[B3LYP-D4/C-PCM] the fourth transition state in the aqueous cleavage of the Si-O bond of Si(OSiH3)2(OCH3)-OSiH3 (a cluster model of SiO2) by water (helped by H3PO4), 3 further explicit waters, etchant at 1 mol/L, associative path; at this point: Si-O breaks and 3 H transfers: r(Si–O_leaving) = 2.161 Å, imaginary-mode frequency ν_i (magnitude) = 89 1/cm
[B3LYP-D4/C-PCM] intermediate in the aqueous cleavage of the Si-O bond of Si(CH3)(OH)2-OSiH3 (a cluster model of a low-k organosilicate) by HO2⁻ (keeping its O-O bond), 3 further explicit waters, etchant at 1 mol/L, associative path; at this point: adduct: r(Si–O_leaving) = 1.761 Å
[B3LYP-D4/C-PCM] intermediate in the aqueous cleavage of the Si-O bond of Si(OSiH3)F2-OSiH3 (a cluster model of SiO2) by HF with acetic acid, 3 further explicit waters, etchant at 1 mol/L, its parts already together, associative path; at this point: adduct: r(Si–O_leaving) = 1.665 Å
[B3LYP-D4/C-PCM] the second intermediate in the aqueous cleavage of the Si-O bond of Si(OH)2-O in the ring Si(OH)2O(SiH2O)4 (a cluster model of SiO2) by HF2⁻, 3 further explicit waters, etchant at 1 mol/L, associative path; at this point: adduct: r(Si–O_leaving) = 1.956 Å, Si-F bond length (entering group) = 1.685 Å, bond angle between the newly attached and departing groups = 177 °
[B3LYP-D4/C-PCM] first transition state (TS1) in the aqueous reaction of H2O with SiF₃-OSiF₃ (SiO₂ model cluster, Si-O bond cleavage), 3 further explicit waters, in pure water, associative path; at this point: Si-O forms: r(Si–O_leaving) = 1.607 Å, imaginary-mode frequency ν_i (magnitude) = 53 1/cm, length of the forming Si–O bond = 2.546 Å, angle between the forming bond and the leaving-group bond = 78 °
[B3LYP-D4/C-PCM] TS2 structure for aqueous-phase Si–O scission of SiF₃-OSi(OH)F₂ (a molecular model of SiO₂) by the OH⁻ anion, 3 further explicit waters, etchant at 1 mol/L, associative path; at this point: 3 H transfers: r(Si–O_leaving) = 1.656 Å, imaginary-mode frequency ν_i (magnitude) = 553 1/cm
[B3LYP-D4/C-PCM] third intermediate in the aqueous cleavage of the Si-O bond of Si(OH)3-OSiH3 (a cluster model of SiO2) by water, 3 further explicit waters, in pure water, associative path; at this point: adduct: r(Si–O_leaving) = 1.939 Å
[B3LYP-D4/C-PCM] first transition state in the aqueous cleavage of the Si-O bond of Si(CH2SiH3)(OH)2-OSiH3 (a cluster model of a low-k film or a silane's monolayer) by acid hydrolysis with H3O⁺, 3 further explicit waters, etchant at 1 mol/L, associative path; at this point: Si-O forms and H transfer: r(Si–O_leaving) = 1.839 Å, imaginary-mode frequency ν_i (magnitude) = 451 1/cm, length of the forming Si–O bond = 2.031 Å, angle between the forming bond and the leaving-group bond = 176 °
[B3LYP-D4/C-PCM] SiO₂ model cluster Si(OSiH₃)F₂-OSiH₃ at the first transition state of its silicon–oxygen bond cleavage by H₃PO₄ in aqueous medium, 3 further explicit waters, etchant at 1 mol/L, associative path; at this point: Si-O forms: r(Si–O_leaving) = 1.614 Å, imaginary-mode frequency ν_i (magnitude) = 113 1/cm, length of the forming Si–O bond = 2.246 Å, angle between the forming bond and the leaving-group bond = 83 °
[B3LYP-D4/C-PCM] first activated complex formed when an aqueous OH⁻ ion breaks the silicon–oxygen bond of the SiO₂ model compound Si(OH)₂F-OSi(OH)₃, 6 further explicit waters, etchant at 1 mol/L, associative path; at this point: Si-O forms and H transfer: r(Si–O_leaving) = 1.663 Å, imaginary-mode frequency ν_i (magnitude) = 721 1/cm, length of the forming Si–O bond = 1.910 Å, angle between the forming bond and the leaving-group bond = 89 °
[B3LYP-D4/C-PCM] first transition state in the aqueous cleavage of the Si-O bond of SiF3-OB(OH)3⁻ (a cluster model of borosilicate glass) by acid hydrolysis with H3O⁺, 3 further explicit waters, etchant at 1 mol/L, associative path; at this point: Si-O forms: r(Si–O_leaving) = 1.570 Å, imaginary-mode frequency ν_i (magnitude) = 66 1/cm, length of the forming Si–O bond = 2.467 Å, angle between the forming bond and the leaving-group bond = 80 °
[B3LYP-D4/C-PCM] the third transition state in the aqueous cleavage of the Si-O bond of Si(OH)3-OSi(OSiH3)3 (a cluster model of SiO2) by HF, 3 further explicit waters, etchant at 1 mol/L, associative path; at this point: Si-O breaks and H transfer: r(Si–O_leaving) = 1.920 Å, imaginary-mode frequency ν_i (magnitude) = 557 1/cm
[ωB97X-D3(BJ)] transition state for Si(OCH₃)₃(CH₂CH₂CH₃) + SiH(OSiH₃)₃ → Si(OCH₃)₂(CH₂CH₂CH₃)(Si(OSiH₃)₃) + CH₃OH in the gas phase, singlet path; second reactant: a molecular model of a hydride; surface modeled: silica: r(Si–O) for the bond being broken = 1.84 Å, Mayer bond order for the Si-O bond being cleaved = 0.65, r(H–Si) for the bond being broken = 2.03 Å, Mayer bond order for the H-Si bond being cleaved = 0.28, d(Si–Si) of the forming bond = 2.69 Å, MBO(Si–Si) for the bond being formed = 0.64
[B3LYP-D4/C-PCM] first transition state in the aqueous cleavage of the Si-O bond of SiF3-OSi(OH)3 (a cluster model of SiO2) by water (helped by NH4⁺), 3 further explicit waters, etchant at 1 mol/L, associative path; at this point: Si-O forms: r(Si–O_leaving) = 1.591 Å, imaginary-mode frequency ν_i (magnitude) = 143 1/cm, length of the forming Si–O bond = 2.253 Å, angle between the forming bond and the leaving-group bond = 82 °
[B3LYP-D4/C-PCM] the second transition state in the aqueous cleavage of the Si-O bond of Si(OSiH3)F2-OSiH3 (a cluster model of SiO2) by NH2O⁻, 3 further explicit waters, etchant at 1 mol/L, associative path; at this point: Si-O forms: r(Si–O_leaving) = 1.720 Å, imaginary-mode frequency ν_i (magnitude) = 88 1/cm, length of the forming Si–O bond = 2.705 Å, angle between the forming bond and the leaving-group bond = 84 °
[B3LYP-D4/C-PCM] first intermediate in the aqueous cleavage of the Si-O bond of Si(OH)3-OGa(OH)2(H2O) (a cluster model of a silicate of Ga) by water, 3 further explicit waters, in pure water, associative path; at this point: adduct: r(Si–O_leaving) = 1.775 Å
[B3LYP-D4/C-PCM] second transition state in the aqueous cleavage of the Si-O bond of Si(OPO(OH)2)(OSiH3)2-OSiH3 (a cluster model of SiO2) by HF2⁻, 3 further explicit waters, etchant at 1 mol/L, associative path; at this point: 2 H transfers: r(Si–O_leaving) = 1.864 Å, imaginary-mode frequency ν_i (magnitude) = 366 1/cm
[ωB97X-D3(BJ)] TS for the gas-phase reaction of Si(CH₃)₃(OCH₃) with cyclo[NHSiH₂NHSiH₂] to give Si(CH₃)₃(NHSiH₂NHSiH₂OCH₃), singlet path; second reactant: a molecular model of a silazane ring of two Si; surface modeled: silicon nitride: length of the forming Si–O bond = 1.78 Å, MBO(Si···O) for the bond being formed = 0.72
[B3LYP-D4/C-PCM] second intermediate in the aqueous cleavage of the Si-O bond of SiF3-OSiH3 (a cluster model of SiO2) by OH⁻ with N(CH3)4⁺, 3 further explicit waters, etchant at 1 mol/L, its parts already together, associative path; at this point: adduct: r(Si–O_leaving) = 1.722 Å
[B3LYP-D4/C-PCM] first transition state in the aqueous cleavage of the Si-O bond of Si(OH)3-OGa(OH)2(H2O) (a cluster model of a silicate of Ga) by acid hydrolysis with H3O⁺, 3 further explicit waters, etchant at 1 mol/L, associative path; at this point: Si-O forms: r(Si–O_leaving) = 1.733 Å, imaginary-mode frequency ν_i (magnitude) = 124 1/cm, length of the forming Si–O bond = 2.261 Å, angle between the forming bond and the leaving-group bond = 176 °
[B3LYP-D4/C-PCM] first transition state in the aqueous cleavage of the Si-O bond of SiF3-OSi(OH)3 (a cluster model of SiO2) by HF with H3PO4, 3 further explicit waters, etchant at 1 mol/L, its parts already together, associative path; at this point: Si-F forms and H transfer: r(Si–O_leaving) = 1.588 Å, imaginary-mode frequency ν_i (magnitude) = 67 1/cm, length of the forming Si–F bond = 2.359 Å, angle between the forming bond and the leaving-group bond = 81 °
[B3LYP-D4/C-PCM] intermediate in the aqueous cleavage of the Si-O bond of Si(OH)2(O⁻)-OSiH3 (a cluster model of SiO2 in an alkali) by water, 3 further explicit waters, in pure water, associative path; at this point: adduct: r(Si–O_leaving) = 1.771 Å
[PBE0-D3(BJ)] gaseous Si(OMe)3(OSiH3): Si-O bond distance, center to ligand = 1.622 Å, IAO atomic charge at the Si center = 1.83 e, central-atom Si charge from Bader charge analysis = 3.28 e
[B3LYP-D4/C-PCM] first transition state in the aqueous cleavage of the Si-O bond of Si(CH3)3-OSi(OH)3 (a cluster model of a silylated oxide or low-k film) by water (helped by ethylenediamine), 3 further explicit waters, etchant at 1 mol/L, associative path; at this point: Si-O forms: r(Si–O_leaving) = 1.758 Å, imaginary-mode frequency ν_i (magnitude) = 117 1/cm, length of the forming Si–O bond = 2.522 Å, angle between the forming bond and the leaving-group bond = 172 °
[B3LYP-D4/C-PCM] second transition state in the aqueous cleavage of the Si-O bond of Si(OH)3-OAl(OH)2(H2O) (a cluster model of a silicate of Al) by HF2⁻, 3 further explicit waters, etchant at 1 mol/L, associative path; at this point: 3 H transfers: r(Si–O_leaving) = 1.730 Å, imaginary-mode frequency ν_i (magnitude) = 435 1/cm
[B3LYP-D4/C-PCM] Si(OH)₂F-OSiH₃ cluster model of SiO₂ at the second transition state of H₂SO₄-mediated Si–O bond hydrolysis in water, 3 further explicit waters, etchant at 1 mol/L, its parts already together, associative path; at this point: H transfer: r(Si–O_leaving) = 1.765 Å, imaginary-mode frequency ν_i (magnitude) = 412 1/cm
[B3LYP-D4/C-PCM] the intermediate in the aqueous cleavage of the Si-O bond of Si(CH3)3-OSiH3 (a cluster model of a low-k organosilicate) by OH⁻, 3 further explicit waters, etchant at 1 mol/L, associative path; at this point: adduct: r(Si–O_leaving) = 1.997 Å
[B3LYP-D4/C-PCM] aqueous Si(CH3)3-OSi(OH)3, before any attack on the bond shown by the dash: r(Si–O_leaving) = 1.676 Å
[B3LYP-D4/C-PCM] the intermediate in the aqueous cleavage of the Si-O bond of Si(OH)F2-OSiH3 (a cluster model of SiO2) by OH⁻ with N(CH3)4⁺, 3 further explicit waters, etchant at 1 mol/L, its parts already together, associative path; at this point: adduct: r(Si–O_leaving) = 1.664 Å
[B3LYP-D4/C-PCM] third transition state in the aqueous cleavage of the Si-O bond of Si(OH)3-OGa(OH)2(H2O) (a cluster model of a silicate of Ga) by HF, 3 further explicit waters, etchant at 1 mol/L, associative path; at this point: Si-O breaks: r(Si–O_leaving) = 2.310 Å, imaginary-mode frequency ν_i (magnitude) = 144 1/cm
[B3LYP-D4/C-PCM] TS2 structure for aqueous-phase Si–O scission of SiF₃-OSi(OSiH₃)₃ (a molecular model of SiO₂) by the HF₂⁻ anion, 3 further explicit waters, etchant at 1 mol/L, associative path; at this point: Si-F forms and H transfer: r(Si–O_leaving) = 1.695 Å, imaginary-mode frequency ν_i (magnitude) = 43 1/cm, length of the forming Si–F bond = 2.791 Å, angle between the forming bond and the leaving-group bond = 78 °
[B3LYP-D4/C-PCM] first activated complex formed when an aqueous HF₂⁻ ion breaks the silicon–oxygen bond of the SiO₂ model compound Si(OSiH₃)₂(OCH₃)-OSiH₃, 3 further explicit waters, etchant at 1 mol/L, associative path; at this point: Si-F forms: r(Si–O_leaving) = 1.629 Å, imaginary-mode frequency ν_i (magnitude) = 125 1/cm, length of the forming Si–F bond = 2.226 Å, angle between the forming bond and the leaving-group bond = 80 °